Computed values

* Ge4SF6 in R3, external pressure of 1.5 GPa: SevenNet-l3i5+D3(BJ) (machine-learned potential) min. optical phonon freq. at Γ (imag. as negative) 72.52 cm^-1